Calculated properties

We ran DFT-r2SCAN on FrAtBrCl (space group R3m) and found that its calculated band gap is 2.19 eV.
When RbCoF6 (space group R-3m) is calculated with DFT (LDA), the calculated band gap is 0.00 eV.
We ran DFT (LDA) on In3BP4 (space group P-4m2, no. 115) (in the unit cell of Ga3BP4) and found that its calculated band gap is 0.00 eV.
When SbVO4 (space group C2, no. 5) is calculated with DFT-HSE06, the calculated band gap is 3.51 eV.
When TaBrCl (space group P3m1) is calculated with mTASK (remark: doubtful: the cells may be in different spin or electronic states, so their differences needn't come from the stated change), the calculated band gap is 0.00 eV.
We ran GW (G0W0@r2SCAN) on CsK2BiF6 (space group R3, no. 146) (under an applied pressure of 6 GPa) and found that its calculated band gap is 7.79 eV.
When GeClBr (space group Pnma, no. 62) is calculated with DFT-r2SCAN, the calculated band gap is 3.10 eV.
We ran DD-r2SCANH+SOC on Li3H3I2ClBr3 (space group Cm, no. 8) (+1% (001) biaxial strain) and found that its calculated band gap is 6.66 eV.
When Nb3W2Mo4 (space group P-3m1, no. 164) is calculated with MS-PBEl, the calculated band gap is 0.00 eV.
We ran TM on TiVGe4 (space group F222, no. 22) and found that its calculated band gap is 0.00 eV.
When Ag2NiSn (space group P4/mmm) is calculated with HSE12s, the calculated band gap is 0.00 eV.
We ran DFT-r2SCAN on Sc4Cu4O4SSe3 (space group P4mm) and found that its calculated band gap is 1.55 eV.